1. Sn3CrBr2Cl6 [C2/m]: HSE computed smallest direct band-gap energy Eg,dir 2.42 eV, computed band gap with SOC 2.30 eV
2. Ca3Pt2Ga3 [Cmcm]: r²SCAN CIELAB lightness 76, colour parameter a* 0.00, yellowness (b*) 2, CIELAB chroma C* 2